DFT results

InGa3Se3S, neutral S vacancy in a sheet, 48-atom cell
functional: HISS
theoretical widest DOS gap near the Fermi level E_F: 1.612 eV
theoretical energy gap between occupied and unoccupied states: 1.612 eV

monoclinic ScLiSi2O6 (C2/c), P substitutional on O (P_O) (4-fold site), 1 in 24
functional: r2SCAN0
remark: doubtful
theoretical widest DOS gap near the Fermi level E_F: 3.173 eV